With DFT (r2SCAN), we obtain for RhPdGa2 (space group C2/m) an electrons per atom (filled shells, Rh 4d) of 8.4, a band centre from the Fermi level (filled shells, Rh 4d) of -3.08 eV, an electrons per atom (filled shells, Pd 4d) of 9.3, a band centre from the Fermi level (filled shells, Pd 4d) of -3.86 eV, an electrons per atom (filled shells, Ga 4s) of 1.0 and a band centre from the Fermi level (filled shells, Ga 4s) of -7.79 eV.
With r²SCAN+rVV10, we obtain for C7H13N5 (space group P-1) an electrons per atom (filled shells, C 2p) of 2.9, a band centre from the valence band top (filled shells, C 2p) of -4.30 eV, an electrons per atom (filled shells, H 1s) of 0.7, a band centre from the valence band top (filled shells, H 1s) of -4.60 eV, an electrons per atom (filled shells, N 2p) of 3.3 and a band centre from the valence band top (filled shells, N 2p) of -3.39 eV.
Calculations on KEu(SO4)2·H2O (space group P21/c) with DFT (r2SCAN) yield an electrons per atom (filled shells, K 3p) of 6.0, a band centre from the valence band top (filled shells, K 3p) of -10.97 eV, an electrons per atom (filled shells, Eu 5d) of 1.1, a band centre from the valence band top (filled shells, Eu 5d) of -4.21 eV, an electrons per atom (filled shells, Eu 4f) of 6.2 and a band centre from the valence band top (filled shells, Eu 4f) of -0.92 eV.
With r²SCAN+rVV10, we obtain for CsPaPt2Sb2 (space group P-3m1) an electrons per atom (filled shells, Cs 5p) of 6.0, a band centre from the Fermi level (filled shells, Cs 5p) of -9.84 eV, an electrons per atom (filled shells, Pa 6d) of 3.0, a band centre from the Fermi level (filled shells, Pa 6d) of -3.40 eV, an electrons per atom (filled shells, Pa 5f) of 1.7 and a band centre from the Fermi level (filled shells, Pa 5f) of -1.53 eV.
With r²SCAN+rVV10, we obtain for MnFe2Te3 (space group P21/m) an electrons per atom (filled shells, Mn 3d) of 5.5, a band centre from the Fermi level (filled shells, Mn 3d) of -3.42 eV, an electrons per atom (filled shells, Fe 3d) of 6.6, a band centre from the Fermi level (filled shells, Fe 3d) of -3.25 eV, an electrons per atom (filled shells, Te 5s) of 1.9 and a band centre from the Fermi level (filled shells, Te 5s) of -11.66 eV.
Calculations on HfVCo (space group Amm2) with DFT (r2SCAN) yield an electrons per atom (filled shells, Hf 5d) of 3.2, a band centre from the Fermi level (filled shells, Hf 5d) of -2.08 eV, an electrons per atom (filled shells, V 3d) of 4.0, a band centre from the Fermi level (filled shells, V 3d) of -1.59 eV, an electrons per atom (filled shells, Co 3d) of 7.8 and a band centre from the Fermi level (filled shells, Co 3d) of -2.12 eV.
Calculations on Tl2BiAuCl6 (space group P1) with r²SCAN+rVV10 yield an electrons per atom (filled shells, Tl 6s) of 2.0, a band centre from the valence band top (filled shells, Tl 6s) of -3.63 eV, an electrons per atom (filled shells, Tl 6p) of 0.8, an electrons per atom (filled shells, Bi 6s) of 2.0, a band centre from the valence band top (filled shells, Bi 6s) of -9.33 eV and an electrons per atom (filled shells, Bi 6p) of 1.8.
Calculations on SrAg4Zn2 (space group I4/mmm) with DFT (r2SCAN) yield an electrons per atom (filled shells, Ag 4d) of 9.9, a band centre from the Fermi level (filled shells, Ag 4d) of -5.13 eV, an electrons per atom (filled shells, Zn 3d) of 10 and a band centre from the Fermi level (filled shells, Zn 3d) of -7.51 eV.